First-principles data

Formula	Symmetry	System	Method	Remark	Result
NbAu3	P63/mmc	-	PET-OMat-S (machine-learned potential)	-	lowest optical phonon at the zone centre (negative if imaginary) -32.79 cm⁻¹
NiZn2Si	I-4m2	-	DFT-r2SCAN	-	lowest optical phonon at the zone centre (negative if imaginary) 131.3 cm⁻¹
MgBiSe2Br	C2/m	-	DFT-r2SCAN	-	lowest optical phonon at the zone centre (negative if imaginary) 35.52 cm⁻¹; mean lattice thermal conductivity at 300 K 1.282 W/(m K); mean lattice thermal conductivity at 300 K with a single isotope of each element 1.293 W/(m K)
ordered Mg0.5Hg0.5Se	I-42d	-1% strain applied along the [001] axis	DFT-HSE06	-	lowest optical phonon at the zone centre (negative if imaginary) 32.78 cm⁻¹
MgNb2Ni3	P4/mmm	-1.6% biaxial strain in the (001) plane	DFT-r2SCAN	-	lowest optical phonon at the zone centre (negative if imaginary) 98.22 cm⁻¹
FePdCu2	P4mm	-	MACE-MPA-0 (machine-learned potential)	-	lowest optical phonon at the zone centre (negative if imaginary) 107.0 cm⁻¹
Sb2S3	P21/c	under biaxial strain of +1.6% in the (010) plane, other dimensions fixed	r2SCAN+D3(BJ)	-	lowest optical phonon at the zone centre (negative if imaginary) 26.85 cm⁻¹
WVRh6	P-6m2	-	DFT-PBEsol	-	lowest optical phonon at the zone centre (negative if imaginary) 108.6 cm⁻¹; resistivity from phonons at 300 K (in the basal plane) 14.98 μΩ cm; resistivity from phonons at 300 K (along c) 12.80 μΩ cm; electron-phonon coupling constant λ 0.306; electrons' mean free path at 300 K 9.078 nm
Sb2GeS	I-42d	-	DFT-r2SCAN	-	lowest optical phonon at the zone centre (negative if imaginary) -158.3 cm⁻¹
CsRb2As	Fm-3m	-	HSE12s	-	lowest optical phonon at the zone centre (negative if imaginary) 48.37 cm⁻¹
RbCaSbCl6	P312	-	DFT-HSE06	-	lowest optical phonon at the zone centre (negative if imaginary) 34.92 cm⁻¹
Nb2CSb	R-3m	-	PET-OMat-S (machine-learned potential)	-	lowest optical phonon at the zone centre (negative if imaginary) 91.52 cm⁻¹
TiNb2Cr	P4/mmm	-	MACE-MPA-0 (machine-learned potential)	-	lowest optical phonon at the zone centre (negative if imaginary) 106.9 cm⁻¹
CuGaSe2	P3m1	-	PET-MAD-S 1.6 (machine-learned potential)	-	lowest optical phonon at the zone centre (negative if imaginary) 53.99 cm⁻¹
Hf2NbRh6Zn3	Immm	-1.5% uniaxial strain along [010]	DFT-r2SCAN	-	lowest optical phonon at the zone centre (negative if imaginary) 74.16 cm⁻¹
InB3Sb2As2	Cm	-	DFT-r2SCAN	doubtful: differences from other cells or methods may come from unequal k-meshes, smearings or other settings	lowest optical phonon at the zone centre (negative if imaginary) 55.53 cm⁻¹
ordered Mg0.4Cd0.2Zn0.4S	I-4m2	-	DFT-r2SCAN	-	lowest optical phonon at the zone centre (negative if imaginary) 48.56 cm⁻¹; mean electronic relative permittivity 4.698; long-wavelength refractive index (mean over directions) 2.167; birefringence (extraordinary less ordinary index) -0.019
InAu2Sb	R-3m	+2.4% uniaxial strain along [1-100], other dimensions held	DFT-PBEsol	-	lowest optical phonon at the zone centre (negative if imaginary) 70.96 cm⁻¹
CdBe6S7	R3m	-	DFT-PBEsol	-	lowest optical phonon at the zone centre (negative if imaginary) 43.40 cm⁻¹
ScSnIO6	P312	under biaxial strain of -1.2% in the (0001) plane	DFT-PBEsol	-	lowest optical phonon at the zone centre (negative if imaginary) 74.55 cm⁻¹
MgHg4STe4	I-4m2	-0.75% biaxial strain in the (001) plane	MACE-MPA-0 (machine-learned potential)	-	lowest optical phonon at the zone centre (negative if imaginary) 20.94 cm⁻¹
Zn3BeN2O	P4/mmm	-	DFT-PBEsol	-	lowest optical phonon at the zone centre (negative if imaginary) 94.78 cm⁻¹
CsLi2RhCl6	R-3	at 6 GPa	DFT-r2SCAN	-	lowest optical phonon at the zone centre (negative if imaginary) 53.17 cm⁻¹
ordered LiMg0.5Zn0.5Bi	P-4m2	at the lattice parameters of Li2MgZnSb2	DFT-r2SCAN	-	lowest optical phonon at the zone centre (negative if imaginary) 43.05 cm⁻¹